Ba$_{3}$(BO$_{3}$)$_{2}$ (#15) was studied in DFT (PBEsol), where its net magnetic moment equals 0.00 μB/atom.
ZnBe$_{2}$N$_{2}$ (#8) was studied in r²SCANh, where its net magnetic moment equals 0.00 μB/atom.
Ni$_{2}$Mn$_{3}$O$_{8}$ (#2) was studied in r²SCAN+U, where its net magnetic moment equals 0.38 μB/atom.
Within PBE0, HfI$_{2}$Br (#38) is found to have a net magnetic moment of 0.00 μB/atom.
Within r²SCAN+rVV10, KLi2CuS2 (I4mm) is found to have a net magnetic moment of 0.00 μB/atom.
Within r²SCAN+rVV10, Na$_{2}$V$_{2}$P$_{2}$O (#139) is found to have a net magnetic moment of 0.00 μB/atom.
Within r²SCAN+rVV10, La$_{4}$Sn$_{2}$BrCl$_{3}$ (#156) is found to have a net magnetic moment of 0.00 μB/atom.
Within r²SCAN+U, CsCrF$_{3}$ (#140) is found to have a net magnetic moment of 0.00 μB/atom.
Within DFT (PBE), UAu2Al (Pnma) is found to have a net magnetic moment of 0.00 μB/atom.
Li5O(BO3) (P1) was studied in DFT (r2SCAN), where its net magnetic moment equals 0.00 μB/atom.
Within DFT (r2SCAN), Sr$_{4}$FeRuO$_{8}$ (#123) (remark: the magnetic order is undecided) is found to have a net magnetic moment of 0.43 μB/atom.
LaAs (Pm-3m) was studied in r²SCAN+rVV10, where its net magnetic moment equals 0.00 μB/atom.